## PtAu2F6 (P21/c), holes
r2SCAN with spin–orbit coupling results
remark: The undoped crystal's own electrons and holes change the coefficient by 10 μV/K or more up to 10¹⁹ per cm³ at 600 K and up to 10²⁰ at 900 K, and the second set's often at heavier doping and lower temperature too. Those values hang on the gap, and on giving electrons and holes the same relaxation time. r2SCAN usually makes a gap too narrow. HSE06 gives these bands a gap of 1.52 eV
Seebeck coefficient S at T = 900 K and doping concentration 1e+18 cm⁻³: 56 uV/K
Seebeck coefficient S at T = 900 K and doping concentration 1e+19 cm⁻³: 164 uV/K
Seebeck coefficient S at T = 900 K and doping concentration 1e+20 cm⁻³: 381 uV/K
Seebeck coefficient S at T = 900 K and doping concentration 1e+21 cm⁻³: 214 uV/K

## delafossite CuInO2 (R-3m)
DFT-r2SCAN results
phonon free energy F_ph(50 K): 58 meV/atom
phonon free energy F_ph(100 K): 55 meV/atom
phonon free energy F_ph(200 K): 42 meV/atom
phonon free energy F_ph(298 K): 22 meV/atom
phonon free energy F_ph(600 K): -79 meV/atom
phonon free energy F_ph(1000 K): -270 meV/atom